Calculated properties

Na4BaBi2 (R-3m) was studied in r²SCAN+rVV10, where its NN Na–Bi separation equals 3.10 angstrom and its NN Ba–Bi separation equals 3.77 angstrom. Y3Ni2Ag (P4/mmm, no. 123) was studied in r2SCAN, where its NN Y–Ni separation equals 2.91 angstrom and its NN Y–Ag separation equals 3.13 angstrom. Within r2SCAN, La3YN4 (Pm-3m, no. 221) is found to have a NN La–N separation of 2.61 angstrom and a NN Y–N separation of 2.61 angstrom. Cs2HgCl2F2 (I4/mmm, no. 139) was studied in r²SCAN+rVV10, where its NN Hg–F separation equals 2.43 angstrom, its NN Hg–Cl separation equals 2.50 angstrom and its NN Cs–F separation equals 3.10 angstrom. CaPdAs2 (Cmcm, no. 63) was studied in r2SCAN, where its first-neighbor distance r(As–As) equals 2.45 angstrom, its NN Pd–As separation equals 2.51 angstrom and its NN Ca–As separation equals 2.97 angstrom. Within r2SCAN, LaRhGa2Al4 (P4/mmm, no. 123) is found to have a first-neighbor distance r(Ga–Ga) of 2.44 angstrom, a NN Rh–Al separation of 2.52 angstrom and a NN La–Ga separation of 3.24 angstrom. Ti3Nb2Mo3 (Immm, no. 71) was studied in r2SCAN, where its NN Ti–Mo separation equals 2.60 angstrom and its NN Nb–Mo separation equals 2.62 angstrom. Within r²SCAN+U, FeSb2O4 (P42/m, no. 84) is found to have a NN Sb–O separation of 1.92 angstrom and a NN Fe–O separation of 2.05 angstrom. Within r2SCAN, V4Al3 (I4/mmm, no. 139) is found to have a first-neighbor distance r(V–V) of 2.48 angstrom and a NN V–Al separation of 2.67 angstrom. Within r2SCAN, K2PaF6 (P-62m, no. 189) is found to have a NN Pa–F separation of 2.27 angstrom and a NN K–F separation of 2.59 angstrom. Within r²SCAN+rVV10, PdNpBr6 (C2/m, no. 12) is found to have a NN Pd–Br separation of 2.48 angstrom and a NN Np–Br separation of 2.68 angstrom. Within r2SCAN, TaPdCu4 (F-43m, no. 216) is found to have a first-neighbor distance r(Cu–Cu) of 2.38 angstrom, a NN Pd–Cu separation of 2.80 angstrom and a NN Ta–Cu separation of 2.80 angstrom. ScHfRhZn (P4mm) was studied in r2SCAN, where its NN Hf–Rh separation equals 2.77 angstrom, its NN Hf–Zn separation equals 2.85 angstrom and its NN Sc–Rh separation equals 2.86 angstrom. Within r2SCAN, Y2Co2Sn (Cmmm, no. 65) is found to have a first-neighbor distance r(Co–Co) of 2.24 angstrom, a NN Co–Sn separation of 2.85 angstrom and a NN Y–Co separation of 2.93 angstrom. Within r2SCAN, La2Y2In3 (Cmmm, no. 65) is found to have a NN Y–In separation of 3.29 angstrom and a NN La–In separation of 3.37 angstrom. Lu8CoIn3 (P63mc, no. 186) was studied in r2SCAN, where its NN Lu–Co separation equals 2.64 angstrom and its NN Lu–In separation equals 3.00 angstrom. Sr4Ni3O9 (P321, no. 150) was studied in r²SCAN+U, where its NN Ni–O separation equals 1.83 angstrom and its NN Sr–O separation equals 2.43 angstrom. Zr2Pt3 (Cmcm, no. 63) was studied in r2SCAN, where its NN Zr–Pt separation equals 2.76 angstrom. Within r2SCAN, La2MgAu4Al3 (P-4m2, no. 115) is found to have a NN Au–Al separation of 2.52 angstrom, a NN Mg–Au separation of 2.66 angstrom and a NN La–Au separation of 3.40 angstrom. Rb2SrBe2H8 (R-3m, no. 166) was studied in r²SCAN+rVV10, where its NN Be–H separation equals 1.44 angstrom, its NN Sr–H separation equals 2.52 angstrom and its NN Rb–H separation equals 2.78 angstrom. Ca4SiP4 (P42/nmc, no. 137) was studied in r2SCAN, where its NN Si–P separation equals 2.26 angstrom and its NN Ca–P separation equals 2.92 angstrom. Within r2SCAN, Ba3Au8Ga3 (C2/m, no. 12) is found to have a NN Au–Ga separation of 2.53 angstrom and a NN Ba–Au separation of 3.18 angstrom. Sr3IrCu (Pmmn, no. 59) was studied in r2SCAN, where its NN Ir–Cu separation equals 2.45 angstrom and its NN Sr–Ir separation equals 3.10 angstrom. Bi2MgCoO6 (P21/c, no. 14) was studied in r²SCAN+U, where its NN Co–O separation equals 1.91 angstrom, its NN Mg–O separation equals 2.06 angstrom and its NN Bi–O separation equals 2.25 angstrom.